We ran r2SCAN on Ti₄CN₂ [Cmmm] and found that its atomic volume is 10.9 A^3/atom. We ran PBEsol on Au₅Si₃ [Imm2] and found that its computed electronic band gap is 0.00 eV.